reaction Pt(MeCp)(CH3)3(g) + 41/2 O3(g) → Pt(s) + 9 CO2(g) + 11/2 H2(g) + 41/2 O2(g) + 5/2 H2O(g) / rev-vdW-DF2 (remark: this method missed its lab check, putting depositions too far uphill) / reaction energy without zero-point or thermal corrections: -68.56 eV / free energy change of the reaction at 200 °C, 1 bar of each gas: -79.34 eV / free energy change of the reaction at 300 °C, 1 bar of each gas: -81.47 eV / free energy change of the reaction at 400 °C, 1 bar of each gas: -83.56 eV
the reaction CoCp(CO)2(g) + 5/2 HCHO(g) → Co(s) + 5/2 C2H2(g) + 9/2 CO(g) + 5/2 H2(g) / r2SCAN+rVV10//rev-vdW-DF2 (remark: this method missed its lab check, putting depositions too far uphill) / reaction energy without zero-point or thermal corrections: 8.35 eV / free energy change of the reaction at 200 °C, 1 bar of each gas: 3.45 eV / free energy change of the reaction at 300 °C, 1 bar of each gas: 2.59 eV / free energy change of the reaction at 400 °C, 1 bar of each gas: 1.72 eV
reaction 13/4 W(s) + Al(CH3)3(g) → 1/4 WAl4(s) + 3 WC(s) + 9/2 H2(g) / rev-vdW-DF2 (remark: this method missed its lab check, putting depositions too far uphill) / reaction energy without zero-point or thermal corrections: -0.54 eV / free energy change of the reaction at 200 °C, 1 bar of each gas: -2.71 eV / free energy change of the reaction at 300 °C, 1 bar of each gas: -3.00 eV / free energy change of the reaction at 400 °C, 1 bar of each gas: -3.29 eV
reaction Cu(dmap)2(g) + [AlI3]2(g) + 3 H2(g) → CuAl2(s) + Hdmap(g) + CH3N(CH3)CH2C(CH3)O(g) + 6 HI(g), Hdmap: 1-dimethylamino-2-propanol, dmap: 1-dimethylamino-2-propoxide / r2SCAN+rVV10//rev-vdW-DF2 (remark: this method missed its lab check, putting depositions too far uphill) / reaction energy without zero-point or thermal corrections: 6.00 eV / free energy change of the reaction at 200 °C, 1 bar of each gas: 3.22 eV / free energy change of the reaction at 300 °C, 1 bar of each gas: 2.70 eV / free energy change of the reaction at 400 °C, 1 bar of each gas: 2.19 eV